Simulation summary

ferroelectric LiNbO3 (R3c), +2.25% shear strain between [1-100] and [0001]; PBE; average nearest-neighbour interatomic distance 1.916 Å; shortest bond length from O to its first coordination sphere 1.869 Å; largest O–ligand distance in the first coordination shell 2.272 Å
TlAlO$_{2}$ (Fd$\bar{3}$m, no. 227), using the CsAlO$_{2}$ cell parameters; PBEsol; average nearest-neighbour interatomic distance 2.160 Å; average distance from the Tl site to its 20 nearest neighbors 3.426 Å
Bi$_{4}$S$_{3}$Te$_{3}$, freestanding sheet, ε$_{yy}$ = +3%, other strain components zero, y in-plane and ⊥ shortest lattice vector; PBEsol; average nearest-neighbour interatomic distance 2.904 Å; height difference Δz between the highest and lowest atoms 7.130 Å; shortest bond length from S to its first coordination sphere 2.741 Å; largest S–ligand distance in the first coordination shell 3.218 Å
HfNbGe$_{2}$O$_{8}$ (P$\bar{4}$m2, no. 115), using the HfNbTi$_{2}$O$_{8}$ cell parameters; PBE; average nearest-neighbour interatomic distance 1.957 Å; average distance from the Ge site to its 4 nearest neighbors 1.962 Å